Simulation summary

the GaP$_{1-x}$Sb$_x$ (x = 0.6875)/Si$_{0.09375}$Ge$_{0.78125}$Sn$_{0.125}$ heterojunction on In$_{0.35}$Ga$_{0.65}$As(110) was studied in HSE06 with spin–orbit coupling, where its valence band step from Si$_{0.09375}$Ge$_{0.78125}$Sn$_{0.125}$ to GaP$_{0.3125}$Sb$_{0.6875}$ equals -0.0941 eV, its calculated E$_g$(GaP$_{0.3125}$Sb$_{0.6875}$) equals 0.865 eV and its calculated E$_g$(Si$_{0.09375}$Ge$_{0.78125}$Sn$_{0.125}$) equals 0.361 eV.

Within HSE06 with spin–orbit coupling, the Al$_x$Ga$_{1-x}$N (x = 0.625)/Al$_x$Ga$_{1-x}$N (x = 0.875) heterojunction on Al$_{0.625}$Ga$_{0.375}$N(0001) (remark: this method failed a lab check: barrier for holes) is found to have a valence band step from Al$_{0.875}$Ga$_{0.125}$N to Al$_{0.625}$Ga$_{0.375}$N of 0.149 eV.

Within a dielectric-dependent hybrid with spin–orbit coupling, the sodium antimonate/lead titanate heterojunction on CaTiO$_3$(001) is found to have a valence band step from PbTiO$_3$ to NaSbO$_3$ of -2.42 eV, a calculated E$_g$(NaSbO$_3$) of 3.93 eV and a calculated E$_g$(PbTiO$_3$) of 2.16 eV.

the germanium/GaAs$_{1-x}$Sb$_x$ (x = 0.25) heterojunction on GaAs(110) was studied in HSE06 with spin–orbit coupling, where its valence band step from GaAs$_{0.75}$Sb$_{0.25}$ to Ge equals 0.195 eV, its calculated E$_g$(Ge) equals 0.711 eV and its calculated E$_g$(GaAs$_{0.75}$Sb$_{0.25}$) equals 0.959 eV.

the sodium antimonate/lead titanate heterojunction on NdGaO$_3$(001) was studied in a dielectric-dependent hybrid with spin–orbit coupling, where its valence band step from PbTiO$_3$ to NaSbO$_3$ equals -2.19 eV, its calculated E$_g$(NaSbO$_3$) equals 3.60 eV and its calculated E$_g$(PbTiO$_3$) equals 2.31 eV.

AlN/In0.125Al0.875N on In0.125Al0.875N(10−10) was studied in HSE06 with spin–orbit coupling (remark: this method failed a lab check: barrier for holes), where its valence band step from In$_{0.125}$Al$_{0.875}$N to AlN equals -0.327 eV.

Within a dielectric-dependent hybrid with spin–orbit coupling, the β-(In$_x$Ga$_{1-x}$)$_2$O$_3$ (x = 0.125)/β-(Al$_x$Ga$_{1-x}$)$_2$O$_3$ (x = 0.75) heterojunction on β-Al$_{0.25}$Ga$_{1.75}$O$_3$(010) (remark: this method failed a lab check: barrier for holes) is found to have a valence band step from β-Al$_{1.5}$Ga$_{0.5}$O$_3$ to β-In$_{0.25}$Ga$_{1.75}$O$_3$ of 0.104 eV.

NaNbO3/NaSbO3 on LaAlO3(001) was studied in a dielectric-dependent hybrid with spin–orbit coupling, where its valence band step from NaSbO$_3$ to NaNbO$_3$ equals 0.834 eV, its calculated E$_g$(NaNbO$_3$) equals 3.53 eV and its calculated E$_g$(NaSbO$_3$) equals 4.08 eV.

the PbZr$_x$Hf$_{1-x}$O$_3$ (x = 0.5)/Ca$_x$Pb$_{1-x}$ZrO$_3$ (x = 0.5) heterojunction on PrScO$_3$(001) was studied in a dielectric-dependent hybrid with spin–orbit coupling, where its valence band step from Ca$_{0.5}$Pb$_{0.5}$ZrO$_3$ to PbZr$_{0.5}$Hf$_{0.5}$O$_3$ equals -0.295 eV, its calculated E$_g$(PbZr$_{0.5}$Hf$_{0.5}$O$_3$) equals 2.92 eV and its calculated E$_g$(Ca$_{0.5}$Pb$_{0.5}$ZrO$_3$) equals 4.32 eV.

Within HSE06 with spin–orbit coupling, the In$_x$Ga$_{1-x}$As (x = 0.25)/In$_{0.25}$Al$_{0.6875}$Ga$_{0.0625}$As heterojunction on In$_{0.25}$Ga$_{0.75}$As(001) is found to have a valence band step from In$_{0.25}$Al$_{0.6875}$Ga$_{0.0625}$As to In$_{0.25}$Ga$_{0.75}$As of 0.373 eV and a calculated E$_g$(In$_{0.25}$Ga$_{0.75}$As) of 0.883 eV.

KNbO3/CaSnO3 on KTa0.25Nb0.75O3(001) was studied in a dielectric-dependent hybrid with spin–orbit coupling, where its valence band step from CaSnO$_3$ to KNbO$_3$ equals 0.806 eV, its calculated E$_g$(KNbO$_3$) equals 2.89 eV and its calculated E$_g$(CaSnO$_3$) equals 4.80 eV.

Within HSE06 with spin–orbit coupling, the Al$_x$Ga$_{1-x}$N (x = 0.1875)/gallium nitride heterojunction on GaN(0001) (remark: this method failed a lab check: barrier for holes) is found to have a valence band step from GaN to Al$_{0.1875}$Ga$_{0.8125}$N of -0.138 eV.

In0.25Ga0.75N/In0.125Al0.875N on GaN(0001) was studied in HSE06 with spin–orbit coupling (remark: this method failed a lab check: barrier for holes), where its valence band step from In$_{0.125}$Al$_{0.875}$N to In$_{0.25}$Ga$_{0.75}$N equals 0.725 eV.

the silver niobate/calcium stannate heterojunction on KTa$_{0.25}$Nb$_{0.75}$O$_3$(001) was studied in a dielectric-dependent hybrid with spin–orbit coupling, where its valence band step from CaSnO$_3$ to AgNbO$_3$ equals 1.51 eV, its calculated E$_g$(AgNbO$_3$) equals 2.24 eV and its calculated E$_g$(CaSnO$_3$) equals 4.80 eV.

the silver tantalate/calcium stannate heterojunction on GdScO$_3$(001) was studied in a dielectric-dependent hybrid with spin–orbit coupling, where its valence band step from CaSnO$_3$ to AgTaO$_3$ equals 1.32 eV, its calculated E$_g$(AgTaO$_3$) equals 3.28 eV and its calculated E$_g$(CaSnO$_3$) equals 4.95 eV.

the Al$_x$Ga$_{1-x}$N (x = 0.1875)/In$_x$Ga$_{1-x}$N (x = 0.25) heterojunction on GaN(0001) was studied in HSE06 with spin–orbit coupling (remark: this method failed a lab check: barrier for holes), where its valence band step from In$_{0.25}$Ga$_{0.75}$N to Al$_{0.1875}$Ga$_{0.8125}$N equals -0.410 eV.

Within HSE06 with spin–orbit coupling, MgSe/AlP0.375Sb0.625 on AlAs0.625Sb0.375(110) is found to have a valence band step from AlP$_{0.375}$Sb$_{0.625}$ to MgSe of -2.16 eV, a calculated E$_g$(MgSe) of 3.54 eV and a calculated E$_g$(AlP$_{0.375}$Sb$_{0.625}$) of 1.31 eV.

the AlAs$_{1-x}$P$_x$ (x = 0.125)/ZnS$_{1-x}$Te$_x$ (x = 0.75) heterojunction on Zn$_{0.75}$Cd$_{0.25}$Se(110) was studied in HSE06 with spin–orbit coupling, where its valence band step from ZnS$_{0.25}$Te$_{0.75}$ to AlAs$_{0.875}$P$_{0.125}$ equals -0.312 eV, its calculated E$_g$(AlAs$_{0.875}$P$_{0.125}$) equals 1.89 eV and its calculated E$_g$(ZnS$_{0.25}$Te$_{0.75}$) equals 1.88 eV.

the Al$_x$Ga$_{1-x}$N (x = 0.1875)/Al$_x$Ga$_{1-x}$N (x = 0.75) heterojunction on Al$_{0.625}$Ga$_{0.375}$N(0001) was studied in HSE06 with spin–orbit coupling (remark: this method failed a lab check: barrier for holes), where its valence band step from Al$_{0.75}$Ga$_{0.25}$N to Al$_{0.1875}$Ga$_{0.8125}$N equals 0.467 eV.

the barium stannate/Ba$_x$Pb$_{1-x}$HfO$_3$ (x = 0.5) heterojunction on BaSnO$_3$(001) was studied in a dielectric-dependent hybrid with spin–orbit coupling, where its valence band step from Ba$_{0.5}$Pb$_{0.5}$HfO$_3$ to BaSnO$_3$ equals -0.892 eV, its calculated E$_g$(BaSnO$_3$) equals 3.03 eV and its calculated E$_g$(Ba$_{0.5}$Pb$_{0.5}$HfO$_3$) equals 4.46 eV.

KNbO3/KSbO3 on SrTiO3(001) was studied in a dielectric-dependent hybrid with spin–orbit coupling, where its valence band step from KSbO$_3$ to KNbO$_3$ equals 0.371 eV, its calculated E$_g$(KNbO$_3$) equals 2.98 eV and its calculated E$_g$(KSbO$_3$) equals 1.44 eV.

the lead titanate/sodium antimonate heterojunction on Ca$_{0.5}$Pb$_{0.5}$Zr$_{0.5}$Ge$_{0.5}$O$_3$(001) was studied in a dielectric-dependent hybrid with spin–orbit coupling, where its valence band step from NaSbO$_3$ to PbTiO$_3$ equals 1.82 eV, its calculated E$_g$(PbTiO$_3$) equals 2.46 eV and its calculated E$_g$(NaSbO$_3$) equals 3.12 eV.

Within HSE06 with spin–orbit coupling, Zn0.9375Mg0.0625Se/AlP on GaAs0.4125P0.5875(110) is found to have a valence band step from AlP to Zn$_{0.9375}$Mg$_{0.0625}$Se of 0.0462 eV, a calculated E$_g$(Zn$_{0.9375}$Mg$_{0.0625}$Se) of 2.37 eV and a calculated E$_g$(AlP) of 2.19 eV.

the Al$_x$Ga$_{1-x}$N (x = 0.625)/gallium nitride heterojunction on Al$_{0.625}$Ga$_{0.375}$N(0001) was studied in HSE06 with spin–orbit coupling (remark: this method failed a lab check: barrier for holes), where its valence band step from GaN to Al$_{0.625}$Ga$_{0.375}$N equals -0.557 eV.